DFT-PBEsol gives Pd<sub>8</sub>Sn (110) in I4/mmm (17.6 Å thick film) a surface energy γ of 1.86 J/m2.
rev-vdW-DF2 gives ordered Al<sub>0.25</sub>Ga<sub>0.75</sub>S<sub>0.75</sub>Se<sub>0.25</sub> in Cm a unit-cell parameter a of 6.306 angstrom, a cell length b of 3.644 angstrom, a lattice constant c of 15.73 angstrom, a calculated density of 3.779 g/cm3, a mean NN distance of 2.379 angstrom and an average distance from S to its 3 nearest neighbors of 2.363 angstrom.
HSE12 predicts that iron on the ruthenium site in YRu<sub>4</sub>P<sub>2</sub> in P4<sub>2</sub>/mnm (sublattice concentration 1/16) has a density of states N(E) averaged over approximately E<sub>F</sub> ± 0.4 eV of 0.343 states/eV per atom, a DOS spin polarization near E<sub>F</sub> of -5.52 %, a total spin moment m<sub>s</sub> of the cell of 6.521 Bohr magnetons and a maximum atom-resolved spin moment of 3.509 Bohr magnetons.
DFT-HSE06 gives ScHfGe<sub>4</sub> (010) in Amm2 (3.8 Å thick film) a density of states N(E) averaged over approximately E<sub>F</sub> ± 0.2 eV of 0.273 states/eV per atom.
DFT-r2SCAN predicts that a neutral radium-site vacancy in Ra<sub>2</sub>MnF<sub>6</sub> in P-3m1 (27-atom supercell) (remark: doubtful: the cell's symmetry or starting geometry may have kept it from a lower structure) has a maximum atom-resolved spin moment of 4.032 Bohr magnetons.
DFT-PBEsol gives a neutral titanium-site vacancy (site 2 of 2) in Ti<sub>2</sub>VMo<sub>5</sub>N<sub>4</sub> in Pmm2 (24-atom supercell) a density of states N(E) averaged over approximately E<sub>F</sub> ± 0.4 eV of 0.592 states/eV per atom.
DFT-PBEsol gives chromium on the silicon site in Ni<sub>3</sub>Si in Pm-3m (sublattice concentration 1/8) a unit-cell parameter a of 3.465 angstrom, a mean dopant-site bond length (CN = 12) of 2.451 angstrom and a change in cell volume per atom of 0.328 %.
vdW-DF3-opt2 predicts that the neutral hydrogen interstitial in Sc<sub>5</sub>Ge<sub>3</sub> in Fmmm (32-atom supercell) has a density of states N(E) averaged over approximately E<sub>F</sub> ± 0.4 eV of 1.018 states/eV per atom.